Formula, Symmetry, Theory, Density [g/cm³], Energy above competing phases [meV/atom], Cohesive energy [eV/atom], measured
Ti2Ca3O7, Pbcn, DFT-r2SCAN, 3.81, 13, 6.35, Ti2Ca3O7 (Cmc21): density 3.75 g/cm³ (annealed at 1200 C)
CdPbSiS4, Ama2, r²SCAN+rVV10, 4.82, 7, 3.85, -